Computed values

InGa3N4 (P3m1), -1% uniaxial strain along [0001]
functional: PBE+D3(BJ)
average electron effective mass: 0.12 m_0

HfTi5N6 (P-6m2)
functional: PW91
remark: doubtful: it includes the strain energy of another functional's geometry
heat of formation: -1.65 eV atom⁻¹

rhombohedral SbI3 (R-3)
functional: PBE+D3(BJ)
remark: without LO-TO splitting
highest Γ-point phonon frequency: 165 cm-1
lab value: highest zone-centre phonon = 177 cm⁻¹ (powder, Au mode, dispersed in Nujol, infrared absorption)

Dy2FeSi2 (C2/m)
functional: DFT-PBE
heat of formation: -0.70 eV atom⁻¹

SiGe (Cm), at 2 GPa
functional: DFT-PBE
a: 14.13 Å
cell parameter along the b axis: 3.945 Å
lattice parameter c: 6.468 Å
ρ: 3.740 g/cm³
mean NN distance: 2.383 Å
shortest Ge nearest-neighbour distance: 2.371 Å

Ag5FeSi2O8 (C2)
functional: PBE+U
average volume per atom: 14.3 Å³/atom

zinc-blende ZnS (F-43m), +1.6% uniaxial strain along [001], other dimensions held
functional: GW (G₀W₀@PBE)
computed Eg (direct): 3.026 eV
lab value: unstrained ZnS (sphalerite, F-43m): band gap = 3.6 eV (at Γ)

Ba2FeVO6 (Pmm2), -1.6% uniaxial strain along [100]
functional: DFT-PBEsol
a: 3.816 Å
cell parameter along the b axis: 8.109 Å
lattice parameter c: 4.010 Å
ρ: 6.390 g/cm³
mean NN distance: 2.032 Å
shortest V nearest-neighbour distance: 1.709 Å

KSbS2 (R-3m)
functional: MACE-MPA-0+D3(BJ) (machine-learned potential)
average volume per atom: 25.8 Å³/atom

Si2GeSn (Cm)
functional: DFT (LDA)
average volume per atom: 23.4 Å³/atom

Al4HfZrC5 (R3m), -3% biaxial strain in the (0001) plane
functional: DFT-PBEsol
average volume per atom: 11.3 Å³/atom

zinc-blende SrO (F-43m)
functional: DFT (LDA)
ρ: 4.149 g/cm³
mean NN distance: 2.379 Å
a: 5.494 Å
minimum distance from Sr to any other atom: 2.379 Å
lab value: SrO (Fm-3m): density = 4.9 g/cm³